1. H3PO4-assisted aqueous-phase reaction Ge(GeH3)(OH)2-GeH3 + H2O (Ge–Ge cleavage, Ge cluster model), explicit solvation by 3 further H2O, 1 mol dm⁻³ etchant, direct mechanism involving no adduct, as an alternative to the lowest route found: LC-ωPBE-D3(BJ)/SMD//B3LYP-D4 (remark: this method missed its lab check; ωB97M-V's barriers for Ge and SiGe are far above those from measured etch rates) Gibbs free energy barrier at 25 °C (largest rise from the reactants or any preceding minimum) 156.6 kJ mol⁻¹
2. InGaZnO4 in the amorphous phase, hydroxyl's O at interstitial H (charge +1): r²SCAN with a full core hole (remark: such values missed their lab check; a learned potential made the glass; some sites aren't minima in HSE06; some sites include a lasting rearrangement of the glass) site-averaged O K-edge onset shift ΔE_onset for O bonded to 1 Ga and 1 Zn (4 sites, relative to the same atom in the defect-free cell) 1.73 eV, site-averaged O K-edge onset shift ΔE_onset for O bonded to 1 Ga and 2 Zn (7 sites, relative to the same atom in the defect-free cell) 2.01 eV, site-averaged O K-edge onset shift ΔE_onset for O bonded to 2 In and 1 Ga (6 sites, relative to the same atom in the defect-free cell) 2.02 eV, site-averaged O K-edge onset shift ΔE_onset for O bonded to 2 In and 1 Zn (4 sites, relative to the same atom in the defect-free cell) 1.87 eV, shift of the onset of the O K-edge absorption (relative to the same atom without the defect, mean over the 3 sites where it's bonded to 3 In) 2.13 eV, site-averaged O K-edge onset shift ΔE_onset for O bonded to 1 In and 1 Ga (8 sites, relative to the same atom in the defect-free cell) 1.86 eV
3. NiAl (CsCl prototype), Σ3 (111)[1-10] symmetric tilt GB, C interstitial, energetically preferred interstitial position, 0.57 nm² of boundary area per solute atom: r2SCAN (remark: not checked against measurements) segregation energy relative to an interstitial site in bulk NiAl (negative = favourable) -1.32 eV
4. bare TiN(100), MoF6 adsorbed on a full inhibitor layer of pyridine (bound by pyridine → C5H4N* + ½ H2; 4.5 per nm²), 1.78 nm² cell, gas at 10 Pa: transition-state theory on rev-vdW-DF2//r²SCAN+rVV10 (remark: not checked against measurements; each molecule is taken to wait as the bound ion; its electronic state is in doubt; the adsorbed precursor is ionized, so this holds only at about one per cell; with estimated vibrations) base-10 logarithm of the equilibrium fractional coverage of the intact adsorbate at 400 °C, without reactions 0.0
5. Si (Fd-3m), 90° Shockley partial dislocation with an H interstitial, Burgers vector 1/6⟨112⟩, line along ⟨110⟩, glide plane (111), core structure: glide set, with the double-period reconstruction, one defect per 15.4 Å of line: r2SCAN (remark: this method missed its lab check) binding energy to the dislocation in charge state +1 (positive = attractive) 0.44 eV, binding energy to the dislocation in charge state 0 (positive = attractive) 0.66 eV, binding energy to the dislocation in charge state -1 (positive = attractive) 0.61 eV
6. scission of surface-bound Co(CO)(NO) into surface-bound Co(CO) and NO on the Co/Si termination of CoSi2(110): RPBE//rev-vdW-DF2 (remark: this method puts whole depositions too far uphill) energy of reaction with all species adsorbed separately -1.31 eV
7. gas-phase reaction PH2(SH) → PH + H2S: ωB97M-V//PBE0-D3(BJ) (remark: not checked against measurements; the products need a change of spin) enthalpy of activation, ΔH‡, at T = 298 K for one step 243.2 kJ mol⁻¹, G_TS − G_reactants at 298 K and 1 bar, single step 241 kJ mol⁻¹, G_TS − G_reactants at 500 K and 1 bar, single step 240 kJ mol⁻¹, G_TS − G_reactants at 700 K and 1 bar, single step 240 kJ mol⁻¹
8. hexagonal BN, La-for-B substitution: DD-RSH-CAM (remark: the carriers may be the host's own) photoluminescence linewidth at 300 K for recombination of a conduction-band electron with the defect in charge state +1 0.78 eV